1. Sr$_{3}$PrRhO$_{6}$ (space group No. 167): r2SCAN mean electron effective mass 3.40 electron masses
2. YMg$_{5}$Ni$_{2}$ (space group No. 71): r2SCAN unscreened plasma energy of free electrons 5.06 eV, least unscreened plasma energy over polarisations 4.75 eV, lowest plasmon 11.94 eV, plasmonic quality −ε1/ε2 at 633 nm 0.48, sunlight absorbed by an opaque piece 28 %, daylight through a 10 nm film 24 %
3. BiPaMoO$_{6}$ (space group No. 163): r2SCAN sizes of spin moments (with spin-orbit coupling, Mo) 0.95 μB
4. FeCoGe4 (space group I4/mcm): r2SCAN absorption of a small sphere in water (400 to 700 nm) 9.4 μm²/μm³, absorption of a small sphere in water (700 to 1350 nm) 2.9 μm²/μm³
5. Zr$_{3}$NbAl$_{12}$ (space group No. 99): r2SCAN interband ε2 (0.5 eV) 27, interband ε2 (0.75 eV) 23, interband ε2 (1 eV) 29, interband ε2 (1.25 eV) 27, interband ε2 (1.5 eV) 28, interband ε2 (2 eV) 28
6. Na$_{2}$ReN$_{3}$ (space group No. 36): r2SCAN mean Bader charge (Na) 0.87 e, mean Bader charge (Re) 2.29 e, mean Bader charge (N) -1.34 e
7. MgPd$_{3}$Al$_{3}$ (space group No. 166): r2SCAN states at the Fermi level 0.41 per eV per atom
8. Ta$_{3}$VMo$_{2}$ (space group No. 123): r2SCAN width of hyperbolic range 0.00 eV, mean interband ε2 from 800 to 2500 nm 60